Simulation summary

Within r2SCAN meta-GGA, Na2BeSi5 (I-42d) is found to have a net magnetic moment μ of 0.00 μB/atom.